Y₄NiV₃O₁₆ (C222, No. 21) by r²SCAN+U -> mass per unit volume 4.29 g/cm3, energy relative to competing phases 112 meV/atom
NaRhSi2O6 (C2/c), (110) surface by r2SCAN -> surface energy 1.40 J/m²
NaBaTiTaO₆(110) surface (F4̄3m, No. 216) by r2SCAN -> surface energy 1.23 J/m²
Cs₂Ir₅O₁₀ (P1̄, No. 2) by r2SCAN -> ΔE_f -0.99 eV/atom